At the CHGNet 0.3.0 (machine-learned potential) level, B20 MnSi (+0.5% biaxial strain in the (110) plane) shows an E_strained − E_unstrained of 0.334 meV/atom and an average of the two in-plane principal stresses (tension taken as positive) of 0.765 GPa.